Calculated properties

PBE+D3 run on Bi2Sb2Se3Te3 (No. 12) finished: lowest zone-center optical phonon frequency (negative if imaginary) = 39.73 1/cm
PBE run on PtCoOSe (No. 160) finished: lowest zone-center optical phonon frequency (negative if imaginary) = 104.5 1/cm
MACE-MPA-0 (machine-learned potential) run on CoNiCu (P3m1) finished: lowest zone-center optical phonon frequency (negative if imaginary) = 105.2 1/cm
PBE run on ordered PbS0.8Se0.2 (No. 12) finished: lowest zone-center optical phonon frequency (negative if imaginary) = 31.64 1/cm
PET-OMat-S (machine-learned potential) run on ThRu2Ge2 (No. 139) finished: lowest zone-center optical phonon frequency (negative if imaginary) = 81.05 1/cm
PET-OMat-S (machine-learned potential) run on FeNiSi2 (No. 4) finished: lowest zone-center optical phonon frequency (negative if imaginary) = 173.4 1/cm
PBE run on Na3WMo2O6 (C2/m) finished: lowest zone-center optical phonon frequency (negative if imaginary) = 17.16 1/cm
PET-OMAD-S (machine-learned potential) run on ordered In0.6Ga0.4P (No. 119) finished: lowest zone-center optical phonon frequency (negative if imaginary) = 53.56 1/cm